We ran DFT-HSE06 on intermetallic PdNi₂AgIn₂ (Cmmm, #65) and found that its density of states within about 0.2 eV of the Fermi level is 0.326 states/eV per atom.
We ran optPBE-vdW on Ta2SiGe3 (P3m1) and found that its density of states within about 0.2 eV of the Fermi level is 0.801 states/eV per atom.
When Sc₂Te₃ (scandium(III) telluride) (C2/c, #15) (at p = 2 GPa) is calculated with WC, the density of states within about 0.2 eV of the Fermi level is 0.069 states/eV per atom.
We ran DFT-PBEsol on intermetallic MnCoZn₄ (P4/mmm, #123) and found that its density of states within about 0.2 eV of the Fermi level is 0.535 states/eV per atom, its spin polarisation near the Fermi level is -16.92 %, its shear modulus (Hill average) is 51.84 GPa, its Young's modulus (Hill average) is 136.8 GPa, its elastic constant C11 is 196.2 GPa and its elastic constant C12 is 78.70 GPa.
When ordered PbGe₀.₂Sn₀.₈ (I4̄m2, #119) (at p = 4 GPa) is calculated with OFR2, the density of states within about 0.2 eV of the Fermi level is 0.160 states/eV per atom.
When CoInSi (cobalt indium silicide) (P2₁/m, #11) (+3% equibiaxial strain in (010), other strain components zero) is calculated with DFT (LDA), the density of states within about 0.2 eV of the Fermi level is 0.564 states/eV per atom.
We ran HSEsol on La3AsS2 (Immm) and found that its density of states within about 0.2 eV of the Fermi level is 0.348 states/eV per atom, its shear modulus (Hill average) is 48.20 GPa, its Young's modulus (Hill average) is 121.8 GPa, its Poisson's ratio (Hill average) is 0.263, its longitudinal speed of sound in a polycrystal is 5.029 km/s and its transverse speed of sound in a polycrystal is 2.852 km/s.
We ran DFT-HSE06 on Zn₂MnBa₂As₂O₂ (I4/mmm, #139) and found that its density of states within about 0.2 eV of the Fermi level is 0.032 states/eV per atom, its spin polarisation near the Fermi level is 53.11 % and its largest spin moment on one atom is 4.309 μB.
When BaPdPt₂O₆ (barium palladium platinum oxide) (Cmmm, #65) is calculated with r2SCAN+rVV10, the density of states within about 0.2 eV of the Fermi level is 0.178 states/eV per atom.
When Pt3In4 (Cmmm) is calculated with OFR2, the density of states within about 0.2 eV of the Fermi level is 0.253 states/eV per atom.
We ran optB86b-vdW on intermetallic Cd₂Cu (P4/mmm, #123) and found that its density of states within about 0.2 eV of the Fermi level is 0.236 states/eV per atom.
When NbRu3 (P63/mmc) is calculated with r2SCAN+SOC, the density of states within about 0.2 eV of the Fermi level is 1.293 states/eV per atom.
We ran DFT-HSE06 on Sc₂SeP (R3̄m, #166) and found that its density of states within about 0.2 eV of the Fermi level is 0.318 states/eV per atom and its mean Fermi velocity is 6.714 10⁵ m/s.
When PtLaGeN (P4/nmm, #129) is calculated with DFT-HSE06, the density of states within about 0.2 eV of the Fermi level is 0.274 states/eV per atom.
When intermetallic Au₂Ag₃ (R3̄m, #166) (in the Ni₂Ag₃ lattice) is calculated with DFT-HSE06, the density of states within about 0.2 eV of the Fermi level is 0.215 states/eV per atom.
We ran DFT-HSE06 on ordered Ge₀.₅Si₃.₅C (R3m, #160) (-3% equibiaxial strain in (0001), other strain components zero) and found that its density of states within about 0.2 eV of the Fermi level is 0.080 states/eV per atom, its energy relative to the unstrained cell is 24.85 meV/atom and its mean in-plane stress, positive in tension is -8.354 GPa.